crystal & symmetry & system & method & relative coherence contribution to the lattice thermal conductivity at 300 K (BTE, r2SCAN, one element's mass changed) [%] & four-phonon scattering fraction for heat-carrying modes at 300 K from the Boltzmann transport equation with r2SCAN and an altered atomic mass for one element [%] & phonon mean free path at 50% cumulative lattice thermal conductivity at 300 K (BTE, r2SCAN, one element's mass changed) [nm] & lattice thermal conductivity along the a axis at 300 K from the Boltzmann transport equation in r2SCAN with the atomic mass of one element changed [W/(m·K)] & κ$_{L}$ along b at 300 K (r2SCAN, phonon BTE, modified mass for one element) [W/(m·K)] & κ$_{L}$ along c at 300 K (r2SCAN BTE, mass of one atomic species changed) [W/(m·K)] \\
\hline
HgCdTe2 & P-4m2 & temperature: 300, mass of: Hg, mass: 112.4 & Boltzmann equation in r2SCAN+rVV10, with Hg's mass set to 112.4 & 7.19 & 44.7 & 15.3 & 1.23 & 1.23 & 1.18 \\